Computed values

AlInBAs3 (space group Cm)
functional: AM05
conduction-band effective mass: 0.32 m₀

InCuCd2S4 (space group I-42m)
functional: DD-r2SCANH
calculated smallest valence-to-conduction band gap at the same k-point: 1.547 eV

Bi4S4I3Cl (space group P3m1)
functional: HSE06+D3(BJ)
conduction-band effective mass: 0.80 m₀

MgLiKTe2 (space group P3m1)
functional: vdW-DF3-opt2
bulk modulus B_0: 24 GPa

Pd2PtTi (space group P4/mmm), using the HfPtPd2 cell parameters
functional: r²SCAN
resistivity–mean free path product in the basal plane: 34.74 10⁻¹⁶ Ω m²
c-axis resistivity–mean free path product: 43.44 10⁻¹⁶ Ω m²

MoGe (space group P4/nmm)
functional: HSE06
remark: doubtful: the smearing may have much effect on the result; without LO-TO splitting
maximum zone-center phonon frequency (no LO-TO splitting): 270 cm-1

ZnCo4Hf3 (space group R-3m)
functional: HSE06
net magnetic moment μ: 0.41 Bohr magnetons per atom

AuBaSi3 (space group I4mm)
functional: OFR2
E_f: -0.41 eV per atom